Calculated properties

Within ωB97M(2)//PBE0-D3(BJ), the gas-phase reaction W(NH2)6 → W(NH2)5 + NH2 (remark: not checked against measurements) is found to have a bond dissociation enthalpy at 298 K of 230.0 kJ/mol.
Within PBE0-D3(BJ), the gas-phase reaction ZrF4(AsH3) → ZrF4 + AsH3 (remark: not checked against measurements) is found to have a bond dissociation enthalpy at 298 K of 27.4 kJ/mol and a reaction entropy at 298 K and 1 bar of 122 J/(mol K).
the gas-phase reaction TaO(NEtMe)3 → TaO(NEtMe)2 + NEtMe was studied in CCSD(T)//PBE0-D3(BJ) (remark: not checked against measurements), where its bond dissociation enthalpy at 298 K equals 385.4 kJ/mol.
Within ωB97M-V//PBE0-D3(BJ), the gas-phase reaction Se(NHMe)2 → Se(NHMe) + NHMe (remark: not checked against measurements) is found to have a bond dissociation enthalpy at 298 K of 207.0 kJ/mol, a Gibbs energy of reaction at 298 K and 1 bar of 151 kJ/mol, a Gibbs energy of reaction at 500 K and 1 bar of 113 kJ/mol and a Gibbs energy of reaction at 700 K and 1 bar of 75 kJ/mol.
the gas-phase reaction AlHI2 → AlHI + I was studied in CCSD(T)//PBE0-D3(BJ) (remark: not checked against measurements), where its bond dissociation enthalpy at 298 K equals 338.3 kJ/mol.
Within ωB97M-V//PBE0-D3(BJ), the gas-phase reaction Ir(CO)4 → Ir(CO)3 + CO (remark: not checked against measurements) is found to have a bond dissociation enthalpy at 298 K of 123.0 kJ/mol, a Gibbs energy of reaction at 298 K and 1 bar of 74 kJ/mol, a Gibbs energy of reaction at 500 K and 1 bar of 40 kJ/mol and a Gibbs energy of reaction at 700 K and 1 bar of 7 kJ/mol.
the gas-phase reaction TiEtCl3 → TiCl3 + Et was studied in r2SCAN-D4//PBE0-D3(BJ), where its bond dissociation enthalpy at 298 K equals 211.5 kJ/mol.
the gas-phase reaction TiCl3Br → TiCl2Br + Cl was studied in ωB97M-V//PBE0-D3(BJ), where its bond dissociation enthalpy at 298 K equals 350.9 kJ/mol, its Gibbs energy of reaction at 298 K and 1 bar equals 308 kJ/mol, its Gibbs energy of reaction at 500 K and 1 bar equals 278 kJ/mol and its Gibbs energy of reaction at 700 K and 1 bar equals 250 kJ/mol.
the gas-phase reaction BeMe2 → BeMe + Me was studied in PBE0-D3(BJ) (remark: not checked against measurements), where its bond dissociation enthalpy at 298 K equals 377.6 kJ/mol and its reaction entropy at 298 K and 1 bar equals 142 J/(mol K).
Within ωB97M(2)//PBE0-D3(BJ), the gas-phase reaction GeCl(OiPr)3 → Ge(OiPr)3 + Cl is found to have a bond dissociation enthalpy at 298 K of 414.9 kJ/mol.
the gas-phase reaction SiEt2 → SiEt + Et was studied in ωB97M-V//PBE0-D3(BJ), where its bond dissociation enthalpy at 298 K equals 299.4 kJ/mol, its Gibbs energy of reaction at 298 K and 1 bar equals 244 kJ/mol, its Gibbs energy of reaction at 500 K and 1 bar equals 206 kJ/mol and its Gibbs energy of reaction at 700 K and 1 bar equals 167 kJ/mol.
the gas-phase reaction SnH3(NH2) → SnH3 + NH2 was studied in ωB97M-V//PBE0-D3(BJ) (remark: not checked against measurements), where its bond dissociation enthalpy at 298 K equals 308.7 kJ/mol, its Gibbs energy of reaction at 298 K and 1 bar equals 266 kJ/mol, its Gibbs energy of reaction at 500 K and 1 bar equals 236 kJ/mol and its Gibbs energy of reaction at 700 K and 1 bar equals 207 kJ/mol.
the gas-phase reaction S(NEtMe)2 → S(NEtMe) + NEtMe was studied in ωB97M(2)//PBE0-D3(BJ) (remark: not checked against measurements), where its bond dissociation enthalpy at 298 K equals 206.0 kJ/mol.
the gas-phase reaction ReCp(CO)2(CNMe) → ReCp(CO)2 + CNMe (CNMe: methyl isocyanide) was studied in CCSD(T)//PBE0-D3(BJ) (remark: not checked against measurements), where its bond dissociation enthalpy at 298 K equals 278.1 kJ/mol.
the gas-phase reaction BCl2(OSiH3) → BCl2 + OSiH3 was studied in PBE0-D3(BJ) (remark: not checked against measurements), where its bond dissociation enthalpy at 298 K equals 600.6 kJ/mol and its reaction entropy at 298 K and 1 bar equals 170 J/(mol K).
the gas-phase reaction LaCp3(CO) → LaCp3 + CO was studied in PBE0-D3(BJ) (remark: not checked against measurements), where its bond dissociation enthalpy at 298 K equals 41.7 kJ/mol and its reaction entropy at 298 K and 1 bar equals 135 J/(mol K).
Within PBE0-D3(BJ), the gas-phase reaction Ru(C2H4)(CO)4 → Ru(C2H4)(CO)3 + CO (remark: this method missed its lab check) is found to have a bond dissociation enthalpy at 298 K of 146.2 kJ/mol and a reaction entropy at 298 K and 1 bar of 161 J/(mol K).
the gas-phase reaction SnMe3I → SnMe2I + Me was studied in CCSD(T)//PBE0-D3(BJ), where its bond dissociation enthalpy at 298 K equals 286.7 kJ/mol.
the gas-phase reaction Al(iBu)3 → Al(iBu)2 + iBu was studied in ωB97M-V//PBE0-D3(BJ) (remark: not checked against measurements), where its bond dissociation enthalpy at 298 K equals 343.8 kJ/mol, its Gibbs energy of reaction at 298 K and 1 bar equals 279 kJ/mol, its Gibbs energy of reaction at 500 K and 1 bar equals 232 kJ/mol and its Gibbs energy of reaction at 700 K and 1 bar equals 185 kJ/mol.
the gas-phase reaction AsCl2(NH2) → AsCl2 + NH2 was studied in CCSD(T)//PBE0-D3(BJ) (remark: not checked against measurements), where its bond dissociation enthalpy at 298 K equals 287.4 kJ/mol.
Within ωB97M-V//PBE0-D3(BJ), the gas-phase reaction MoO(NMe2)4 → MoO(NMe2)3 + NMe2 (remark: not checked against measurements; unsure, as CCSD(T) disagrees) is found to have a bond dissociation enthalpy at 298 K of 119.3 kJ/mol, a Gibbs energy of reaction at 298 K and 1 bar of 59 kJ/mol, a Gibbs energy of reaction at 500 K and 1 bar of 18 kJ/mol and a Gibbs energy of reaction at 700 K and 1 bar of -21 kJ/mol.
the gas-phase reaction ZnCl(OEt) → Zn(OEt) + Cl was studied in ωB97M(2)//PBE0-D3(BJ), where its bond dissociation enthalpy at 298 K equals 436.8 kJ/mol.
the gas-phase reaction TeMe(CF3) → TeMe + CF3 was studied in PBE0-D3(BJ) (remark: spin-orbit coupling is treated only roughly), where its bond dissociation enthalpy at 298 K equals 208.1 kJ/mol and its reaction entropy at 298 K and 1 bar equals 160 J/(mol K).
the gas-phase reaction RuCl2 → RuCl + Cl was studied in CCSD(T)//PBE0-D3(BJ) (remark: not checked against measurements; spin-orbit coupling is treated only roughly; the program warned about an electronic state), where its bond dissociation enthalpy at 298 K equals 406.6 kJ/mol.